rVV10 gives substitutional P on the S site (P(S)) (site 1 of 3) in HfPt2S3Se3 (P3m1, No. 156) (1-in-12 replacement) (remark: doubtful: the moment doesn't fit the electron count, so bands are partly filled on this k-mesh) a total magnetization of the cell of 0.578 μ_B and a largest atomic spin magnetic moment of 0.080 μ_B.